wurtzite GaN, Ir-on-Ga substitution, charge +1, spin 1/2, about Cs symmetry, nucleus: Ga with 4 N at 1.94 to 1.98 Å, 3.26 Å from the atom with the most spin, mean of 2 alike; PBEsol on HSE06 geometries (remark: the isotropic part lacks core polarization); isotropic ⁶⁹Ga hyperfine coupling a 46.4 MHz; axial ⁶⁹Ga hyperfine coupling b (A∥ = a + 2b) 3.08 MHz